Computed values

Crystal & Symmetry & System & Method & Remark & Result & experiment \\
\hline
CaGe2P2 & R-3m & +1.6% biaxial strain in the (0001) plane, other dimensions held & LDA & - & density of states within about 0.2 eV of the Fermi level 0.089 states/eV per atom & - \\
Hf3ZrC2 & Pm & -2% uniaxial strain along [010] & GGA-PBEsol & - & density of states within about 0.2 eV of the Fermi level 0.490 states/eV per atom; energy relative to the unstrained cell 5.746 meV/atom; uniaxial stress, positive in tension -5.632 GPa & - \\
Sc2Zn3Si & Fmmm & - & HISS & - & volume 16.9 Å³/atom & - \\
SrAl2P2 & P63/mmc & - & MACE-MPA-0 (machine-learned potential) & - & shear modulus (Hill average) 43.08 GPa; Young's modulus (Hill average) 107.0 GPa; elastic constant C11 127.2 GPa; elastic constant C12 44.83 GPa; elastic constant C13 39.51 GPa; elastic constant C33 121.7 GPa & - \\
Ta2W3Co4 & P-3m1 & - & r²SCAN & - & magnetic moment 0.88 μB/atom & - \\
TlCuSe & P63/mmc & - & GGA-PBEsol & - & formation energy -0.21 eV/atom & TlCuSe (P4/nmm): formation enthalpy -81.37 kJ/mol (298 K, EMF) \\
La9Ir2Sn3 & P-3m1 & - & PET-OMat-S (machine-learned potential) & without LO-TO splitting & highest zone-center phonon 185 cm-1 & - \\
Cr4ZrSe8 & P-3m1 & spins ferromagnetic & GGA-PBEsol & - & magnetic moment 0.83 μB/atom & - \\
Nb4MgC2As & P-6m2 & on the lattice of Nb4ZnC2As & r²SCAN & - & density of states within about 0.2 eV of the Fermi level 0.296 states/eV per atom & - \\
Y3PS2 & C2/m & Immm order & r²SCAN & - & density of states within about 0.4 eV of the Fermi level 0.358 states/eV per atom & - \\
CsHBr2 & I4/mcm & - & r²SCAN & - & computed smallest direct gap 5.246 eV & - \\
Tl2CuMnCl6 & C2/m & spins up-up-down & HSE12 & doubtful & computed band gap 0.87 eV & - \\